Computed values

1. wurtzite GaN [P63mc], Mn on Ga's site next to O on N's site, in its lowest form at each charge: DFT-HSE06 (remark: not checked against measurements) change in defect formation energy at -1.5% volumetric strain under hydrostatic deformation, charge state +1, Fermi level at the VBM 34 meV, change in defect formation energy at +1.5% volumetric strain under hydrostatic deformation, charge state +1, Fermi level at the VBM -35 meV, E_form(ε_biax = -2%) − E_form(ε_biax = 0), (001) plane, q = +1, EF = EV 254 meV, E_form(ε_biax = +2%) − E_form(ε_biax = 0), (001) plane, q = +1, EF = EV -140 meV, formation energy at -1% strain under [100] uniaxial stress relative to the unstrained crystal, charge state +1, energetically most favourable orientation, Fermi level at the valence band maximum 74 meV, formation energy at +1% strain under [100] uniaxial stress relative to the unstrained crystal, charge state +1, energetically most favourable orientation, Fermi level at the valence band maximum -23 meV
2. rutile SnO2 [P42/mnm], In on Sn's site, charge +1, spin 1, about C2v symmetry, nucleus: O with 2 Sn at 2.17 to 2.18 Å and 1 In at 2.31 Å, with the most spin, mean of 2 alike: DD-PBE0 on HSE06 geometries Fermi contact hyperfine coupling a_iso of ¹⁷O -25.6 MHz, axial component of the ¹⁷O hyperfine tensor, (A∥ − A_iso)/2 -65.9 MHz, nuclear quadrupole coupling constant of ¹⁷O -13.6 MHz, N↑ − N↓ in the atom's Voronoi cell 0.902 electrons
3. the gas-phase dissociative electron attachment e⁻ + NiH(dmamp) → NiH⁻ + dmamp, dmamp: 1-dimethylamino-2-methyl-2-propoxo: PBE0-D3(BJ)//ωB97X-D3(BJ) (remark: not checked against measurements; a ground state's spin is unsure) minimum energy thermochemically required for the reaction at 0 K 3.06 eV
4. WO3 (tungstic oxide) [P21/c], Cd dopant on a W site: DD-RSH-CAM (remark: a charge may not be stable) charge-state transition level (2+/3+) referenced to the VBM 1.53 eV, charge-state transition level (2+/3+) under the CBM 2.33 eV, charge-state transition level (+/2+) referenced to the VBM 1.88 eV, charge-state transition level (+/2+) under the CBM 1.98 eV, charge-state transition level (0/+) referenced to the VBM 2.05 eV, donor ionization energy (0/+) 1.81 eV
5. CuBr(110), reaction Cu* + Br* + Hhfac(g) → Cu(hfac)* + HBr(g) at a top Cu atom (originally bonded to 3 Br), 1.78 nm² cell: rev-vdW-DF2//r2SCAN+rVV10 (remark: not checked against measurements; a state may be metastable; the whole slab distorted, so it may not be the real surface) ligand uptake energy (negative = exothermic) 0.95 eV
6. BCl3 on α-quartz SiO2(10-10) bearing 7.6 vicinal silanols per nm², coverage 0.76 per nm², intact: r2SCAN+rVV10 Bader charge on the adsorbate (net, positive for electron loss) 0.01 e, ΔE_vac on adsorption 0.60 eV
7. HfN (hafnium mononitride) [Fm-3m], vacancy-mediated migration of Sb, on N's site, paired with a vacancy of N: DFT-r2SCAN (remark: this method missed its lab check) Q at fixed vacancy concentration 2.81 eV
8. reaction MoO2(acac)2* → MoO2(acac)* + acac* on Mo(110) precovered with 1.1 acac per nm², 1.75 nm² cell, acac: acetylacetonate: rev-vdW-DF2 (remark: the barrier may be far too high, as the path may not begin at the reactant's lowest pose; the search may have missed a lower arrangement of the layer) stretched Mo-O bond length in the TS geometry (bond breaking) 2.67 Å, imaginary frequency of the transition state (magnitude, rigid slab) 15 1/cm, q_Bader(ads) at the TS -3.22 e, ZPE difference between transition state and initial state -0.02 eV
9. monoclinic zirconium oxide, As dopant on an O site, on the O site with 3 Zr neighbours at a mean 2.09 Å, net spin 1 μB at charge +6 and 0 μB at charge +5, in a metastable form at charge +5: HISS (remark: it has rearranged away from the named sites; one charge is never the lowest (negative U); an unsure charge correction; this method missed its lab check) charge-state transition level (5+/6+) referenced to the VBM 1.54 eV, charge-state transition level (5+/6+) under the CBM 4.59 eV
10. monoclinic hafnium dioxide, Ca dopant on a Hf site neighboring a S dopant on an O site, charge -1, spin 1/2, on the O site with 3 Hf at a mean 2.08 Å, about C1 symmetry, nucleus: S with 2 O at 2.35 to 2.57 Å, 3 Hf at 2.43 to 2.75 Å and 1 Ca at 2.90 Å, part of the defect and with the most spin: PBEsol on HSE06 geometries (remark: this charge is never the stable one) ³³S nuclear quadrupole coupling constant -27.8 MHz, N↑ − N↓ in the atom's Voronoi cell 0.526 electrons
11. O diffusion along the Σ9 (221)[1-10] STGB in fcc Ag: DFT-PBEsol (remark: the same calculation in r2SCAN missed its lab check) substitutional O energy relative to the most stable O site there 0.42 eV, energy penalty for interstitial occupancy by O relative to its most stable state there 0.00 eV
12. TiO2(101) (anatase, clean surface), Cl atom (in Cl2HSi; bonded to Si, and to Ti of the surface; one of 2 alike) of reacted SiHCl3 (split into Cl2HSi (on O and Ti) and Cl (on Ti)), coverage 0.86 per nm²: PBEsol ΔSCF on r2SCAN+rVV10 geometries (remark: its lab check passed, but had no case like this; other products may be lower) binding energy Eb of the chlorine 2p3/2 level with respect to the vacuum level of the surface without adsorbates (calibrated to one measured line) 205.47 eV
13. Ti(CH3)Cl3* dissociation to Ti(CH2)Cl3* + H* over I-precovered (5.9 nm⁻²), Si-terminated C54-TiSi2(111), 1.36 nm² cell: harmonic transition-state theory on rev-vdW-DF2 (remark: this method missed its lab check on clean surfaces' barriers; the layer has a lower arrangement that the search missed; the surface itself rearranges; may be too fast, as any rise to the separated fragments isn't counted) log₁₀ of the reaction probability per gas-surface collision at 300 °C, without blocking by the layer -15.5
14. pseudomorphic Al0.25Ga0.75N on GaN(0001), Ga atom (bonded to 3 N at 1.98 to 2.10 Å and 1 Ga at 2.67 Å; 1.8 Å from the defect's centre; 1.7 Å into the Al0.25Ga0.75N from the interface at the Ga face (0001) of GaN) at an N vacancy (charge -1; 1.0 Å into the Al0.25Ga0.75N from the interface at the Ga face (0001) of GaN) in a stack: r2SCAN ΔSCF on HSE06 geometries (remark: atoms' shifts narrowly missed their lab check; one small model of the interface; the alloy is an ordered stand-in) Ga 2p core-level shift relative to the same atom in the defect-free structure -0.85 eV
15. amorphous-phase Zr2Al2O7, one N2 molecule, at one cell's bottleneck, in a ring of 3 Al, 2 Zr and 5 O atoms, centred 1.27 Å from the nearest atom of the undisturbed glass, closest contact N to O 2.07 Å: r2SCAN+rVV10 (remark: a learned potential made the glass; bonds of the glass change; for the intact gas, which may also react with the glass; the gas is partly an ion, which semilocal DFT favours; one of the path's saddles is unconfirmed, so the barrier may be too low; a lower path may be missing) diffusion jump length λ 3.1 Å, maximum displacement of any glass atom between the initial and final states of the hop 1.1 Å, ΔE‡ for that one hop from the shallower to the deeper site (coarser settings) 0.17 eV, Em of that single hop from its lower-energy site (coarser settings) 2.15 eV
16. the gas-phase protolysis RuOF4 + HBr → RuOBrF3 + HF: PW6B95-D3(BJ)//ωB97X-D3(BJ) (remark: the same calculation in ωB97M-V missed its lab check on transition metals' reaction enthalpies) ΔHr(T = 298 K) -62.8 kJ/mol
17. InGaZnO4 (amorphous, low density, 5.53 g/cm³), O atom (neighbours Ga at 1.88 Å (which has 4 O), In at 2.01 Å (4 O), Zn at 2.05 Å (4 O)), defect-free, quenched sample 7, 1 eV broadening, energy scale calibrated to ZnO's measured peak: r2SCAN with half a core hole (remark: not checked against measurements; a learned potential made the glass) σ_peak (O K-edge absorption, 1st of 4 peaks) 0.46 Mb, O K-edge XAS peak cross-section (peak 2 of 4) 0.89 Mb, σ_abs at the 3rd of 4 O K-edge peaks 1.12 Mb, maximum cross-section of the 4th of 4 peaks in the O K-edge absorption spectrum 0.46 Mb
18. hexagonal La2O3(0001) dosed from the pristine state to 1.7 adsorbed HBr per nm², reaction HBr(g) → HBr(surface, split or whole), 1.20 nm² cell: rev-vdW-DF2//r2SCAN+rVV10 (remark: not checked against measurements) mean energy change of the reaction on going from zero to this coverage -1.91 eV, avg. reaction energy, initial coverage 0.8 nm⁻², final coverage as stated -2.04 eV
19. cubic BAs [F-43m], interstitial Cl, charge +1, no free-carrier scattering, 1e20 defects/cm³: r2SCAN + T-matrix and Boltzmann transport (remark: this method missed its lab check on dopants that give free carriers; rough, as an atom is too loosely held to be harmonic) reduction in lattice thermal conductivity at 300 K 90 %, increase in thermal resistivity at 300 K 6.1 m K/kW
20. gaseous Mg(SiMe3)2⁺, doublet, cation of: bis(trimethylsilyl)magnesium: ωB97X-D3(BJ) magnesium–silicon distance (centre to ligand) 2.705 Å, θ(Si–Mg–Si) 180 deg
21. amorphous indium gallium oxide with an atomic In:Ga ratio of 3:1, In atom (bonded to 6 O at 2.07 to 2.43 Å), defect-free, quenched sample 5: LAK on r2SCAN geometries (remark: such values missed their lab check, which had only other elements; a learned potential made the glass) ¹¹⁵In quadrupole coupling C_Q (eQV_zz/h) 340 MHz
22. gas-phase dissociation CoCp(CO)(SMe2) → Co(CO)(SMe2) + Cp: PBE0-D3(BJ)//ωB97X-D3(BJ) (remark: not checked against measurements; the double hybrid and the other functionals disagree; a ground state's spin is unsure) bond strength (BDE, 0 K) 3.03 eV
23. initially clean Nb(110) after adsorption of 26.1 F atoms per nm², removal of one surface atom as NbF3(g), 0.92 nm² cell: r2SCAN+rVV10 (remark: not checked against measurements; a rebuilt layer, which a real surface needn't reach; an upper bound) E_removal (easiest site found, any ligands from the surface) 4.81 eV
24. alpha-bismuth triselenide, Pd dopant on a Bi site: r2SCAN+rVV10 nearest-neighbour Pd–Se distance, charge state +1 2.55 Å, off-center displacement of Pd (charge state +1) 0.34 Å, nearest-neighbour Pd–Se distance, charge state 0 2.54 Å, off-center displacement of Pd (charge state 0) 0.30 Å
25. BN (boron nitride) [F-43m], C dopant on a N site neighboring a missing N atom, charge -1, spin 1/2, about Cs symmetry, nucleus: B with 2 N at 1.53 to 1.54 Å and 1 C at 1.56 Å, 2.53 Å from the atom with the most spin: PBEsol on HSE06 geometries isotropic hyperfine parameter a for ¹¹B 75.6 MHz, axial part b of the boron-11 hyperfine tensor (where A∥ = a + 2b) 8.58 MHz, boron-11 quadrupole coupling constant (QCC) 2.17 MHz, N↑ − N↓ in the atom's Voronoi cell 0.134 electrons
26. V2AlC (vanadium aluminium carbide) [P63/mmc], vacancy-mediated migration of Re, on Al's site, paired with a vacancy of Al: DFT-r2SCAN (remark: not checked against measurements) solute–vacancy binding enthalpy at 0 K (positive when the pair is bound) -0.01 eV
27. AsH3 adsorbed on Cl-terminated Si(111), with one Cl on each top Si atom, coverage 0.87 per nm², intact: ωB97M-V//r2SCAN+rVV10 (remark: not checked against measurements) Ead (negative values indicate attraction to the surface) -0.17 eV
28. rutile TiO2 with 1 Mg for Ti and 2 Sb for Ti in 16 formula units, lowest arrangement found, stress-free, space group Cm: r2SCAN+rVV10 (remark: not checked against measurements; the rutile cell can't hold a distortion that may lower it; its symmetry isn't settled) mean distance between titanium and its coordinating neighbours 1.954 Å, minimum Ti bond distance d_min 1.850 Å, effective coordination number (ECoN) of Ti 5.9, maximum deviation of titanium from its ideal crystallographic position 0.11 Å, mean distance between antimony and its coordinating neighbours 1.973 Å, minimum Sb bond distance d_min 1.939 Å
29. amorphous indium gallium zinc oxide with an atomic ratio of In:Ga:Zn = 1:3:2, O atom (neighbours Ga at 1.87 Å (which has 4 O), In at 2.14 Å (4 O), In at 2.15 Å (5 O); 3.89 Å from the defect) at interstitial H (charge -1; as H on metal; nearest metals In at 1.8 Å, In at 2.3 Å, Ga at 2.4 Å, Ga at 2.7 Å and Ga at 3.1 Å): HSE06 ΔSCF on r2SCAN geometries (remark: not checked against measurements; a learned potential made the glass; usually not the lowest form at this charge; includes a lasting rearrangement of the glass; without the cell's charged background, about 0.2 eV higher per unit of positive charge) ΔBE(O 1s) relative to the O mean in the defect-free film -0.06 eV
30. amorphous Si2N2O with 1.7 NH2, 3.4 OH and 3.4 NH per nm², etch step (*N)(*O)2SiF + HF(g) → (*N)(*O)SiF2 + *OH (HF breaking the Si-O back bond, with a neighbouring group of the surface as the proton's relay), at the Si that starts bonded to F at 1.59, O at 1.62, O at 1.62 and N at 1.70 Å, whose 1.62 Å bond breaks, 1.18 nm² cell: rev-vdW-DF2//r2SCAN+rVV10 (remark: r2SCAN+rVV10 missed its lab check on barriers; its edge-sharing tetrahedra may be unusually reactive; one patch of a glass that a learned potential made; one site of one small amorphous model; the saddle may be that of another motion; the surface is metastable, as it has a lower form) barrier height ΔE‡ above the adsorbed pre-reaction complex 1.77 eV, transition state energy ETS referenced to the free reactants 0.99 eV, Ea,rev 1.33 eV
31. aqueous cleavage of the Si-H bond of Si(OH)-H on an edge of a ten-atom cage cut from silicon and capped with H, as on a (100) face (a cluster model of silicon) by HF2⁻ with NH4⁺, 3 further explicit waters, etchant at 1 mol/L, its parts already together, direct path with no adduct: LC-ωPBE-D3(BJ)/SMD//B3LYP-D4 (remark: this method missed its lab check) G(reactant complex) − G(separated reactants) at 25 °C 22.4 kJ/mol, free energy change at 25 °C from the separate reactants to the transition state for Si-F bond making, Si-H bond breaking and 2 H transfers 95.3 kJ/mol, ΔGPC relative to isolated reactants (T = 25 °C) -58.6 kJ/mol
32. SiO2 on Si0.75Ge0.25(001) pseudomorphic to Si, Ge atom (bonded to 4 Si at 2.41 to 2.70 Å; 2.1 Å from the defect's centre; 7.4 Å into the Si0.75Ge0.25 from the interface) at a Ge vacancy (charge -2; 6.3 Å into the Si0.75Ge0.25 from the interface) in a stack: PBEsol ΔSCF on HSE06 geometries (remark: atoms' shifts narrowly missed their lab check; one small model of the interface; the alloy is an ordered stand-in) Ge 2p BE shift (reference: mean line position inside defect-free Si0.75Ge0.25) -0.95 eV, initial-state component of the Ge 2p binding-energy shift, referenced to the average peak position inside the pristine Si0.75Ge0.25 -0.87 eV, final-state shift ΔE_fin(Ge 2p) relative to the defect-free Si0.75Ge0.25 interior mean -0.08 eV